formula  symmetry  functional  valence spin splitting [meV]  valence spin splitting coefficient α [eV Å]  conduction spin splitting [meV]  conduction spin splitting coefficient α [eV Å]
C12H30IKN6O6  R-3  r²SCAN with spin–orbit coupling  0.00  0.00  0.00  0.00
C13H10Cl2N2PdS  P-1  r²SCAN with spin–orbit coupling  0.00  0.00  0.00  0.00
C12H23PSe  P-1  r²SCAN with spin–orbit coupling  0.00  0.00  0.00  0.00
Ag1 Bi1 O6 Sr2  P2_1/c  r²SCAN with spin–orbit coupling  0.00  0.00  0.00  0.00